| Crystal | Symmetry | Case | Method | net atomic charge of Cu from Bader analysis, site nearest the fault plane [e] | Nearest-neighbour distance of Cu at the site closest to the fault plane [angstrom] | Bader charge of Cu far from the fault [e] | Cu nearest-neighbour distance far from the fault plane [angstrom] | Relaxation volume Ω<sub>rel</sub> in the bulk-like region distant from the fault [Å³] |
|---|---|---|---|---|---|---|---|---|
| Ag | Fm-3m | Cu on Ag's site at the top of the slip by 1/6[11-2] on (111) | r2SCAN | 0.11 | 2.778 | 0.12 | 2.852 | -5.3 |